Simulation summary

rev-vdW-DF2 predicts that the elementary step CH2CHCCH2O* + O* → CHCHCCH2O* + OH* on Ru(10-11) has a C-H distance in the transition state (breaking bond) of 1.47 Å, a H-O distance in the transition state (forming bond) of 1.27 Å, a magnitude of the transition state's imaginary frequency (rigid slab) of 1541 cm-1, a net Bader charge on the adsorbate in the transition state of -1.70 e and a zero-point correction to the forward barrier of -0.13 eV.